Calculated properties

low-density amorphous InGaZnO₄ (4.75 g/cm³), O atom (neighbours Zn at 1.99 Å (which has 4 O), In at 2.03 Å (5 O), In at 2.08 Å (5 O)), defect-free, quenched sample 7, 1 eV broadening, energy scale calibrated to ZnO's measured peak | r2SCAN with a full core hole (remark: such values missed their lab check; a learned potential made the glass) | rising-edge energy at 0.25 Mb in the O K-edge absorption spectrum: 531.14 eV | intensity-weighted mean energy of the O K-edge absorption (528–548 eV): 538.18 eV | X-ray absorption peak energy E_p (O K edge, 1st of 4 peaks): 533.3 eV | energy of the 2nd of 4 maxima in the oxygen K-edge X-ray absorption spectrum: 535.2 eV | O K-edge XAS peak energy E_peak (3rd of 4): 538.7 eV | E_peak (O K-edge XAS, peak 4 of 4): 544.4 eV
a-Ga₂O₃, O atom (neighbours Ga at 1.82 Å (which has 4 O), Ga at 1.86 Å (4 O), Ga at 2.13 Å (5 O)), defect-free, quenched sample 6, rearranged to a lower form, 1 eV broadening, energy scale calibrated to ZnO's measured peak | r2SCAN with a full core hole (remark: such values missed their lab check; a learned potential made the glass) | rising-edge energy at 0.25 Mb in the O K-edge absorption spectrum: 532.08 eV | intensity-weighted mean energy of the O K-edge absorption (528–548 eV): 538.82 eV | X-ray absorption peak energy E_p (O K edge, 1st of 2 peaks): 535.4 eV | energy of the 2nd of 2 maxima in the oxygen K-edge X-ray absorption spectrum: 539.1 eV
amorphous Ga-Zn-O with Ga:Zn = 2:1, random O atom, defect-free | r2SCAN with a full core hole (remark: such values missed their lab check; a learned potential made the glass) | 64-site average of the O K-shell photoabsorption threshold E_th (0.25 Mb crossing, 1 eV smearing, calibrated to the experimental ZnO peak position): 532.70 eV | minimum O K-edge absorption onset over 64 sites (cross-section threshold 0.25 Mb, 1 eV broadening, calibrated to the measured ZnO peak): 531.85 eV | O K-edge XANES onset energy (maximum across 64 sites, 0.25 Mb cross-section criterion, 1 eV broadening, energy scale aligned with the measured ZnO peak): 533.47 eV | O K-edge NEXAFS onset scatter (1σ, N = 64 sites): 0.38 eV | site-averaged oxygen K-edge X-ray absorption onset for the 30 atoms bound to 2 gallium and 1 zinc (taken at 0.25 Mb after 1 eV broadening and calibration to the experimental peak of ZnO): 532.67 eV | site-averaged oxygen K-edge X-ray absorption onset for the 4 atoms bound to 2 gallium and 2 zinc (taken at 0.25 Mb after 1 eV broadening and calibration to the experimental peak of ZnO): 532.86 eV
amorphous Ga-Zn-O with Ga:Zn = 5:1, O atom (neighbours Ga at 1.84 Å (which has 4 O), Ga at 1.86 Å (4 O), Ga at 2.16 Å (5 O), Zn at 2.29 Å (5 O)), defect-free, quenched sample 2, 1 eV broadening, energy scale calibrated to ZnO's measured peak | LAK with a full core hole on r2SCAN geometries (remark: such values missed their lab check; a learned potential made the glass) | rising-edge energy at 0.25 Mb in the O K-edge absorption spectrum: 532.83 eV | intensity-weighted mean energy of the O K-edge absorption (528–548 eV): 538.49 eV | X-ray absorption peak energy E_p (O K edge, 1st of 2 peaks): 534.8 eV | energy of the 2nd of 2 maxima in the oxygen K-edge X-ray absorption spectrum: 541.3 eV